{"formula": "ordered Ba₀.₇₅Sr₀.₂₅", "sg": "C2/m, monoclinic", "xc": "r²SCAN+D3(BJ)+SOC", "remark": "doubtful: it includes the strain energy of another functional's geometry", "formation energy from the elements [eV/atom]": 0.03}
{"formula": "Hf3Zr3TiN7", "sg": "I4mm", "xc": "mBEEF", "remark": "doubtful: it includes the strain energy of another functional's geometry", "formation energy from the elements [eV/atom]": -1.81}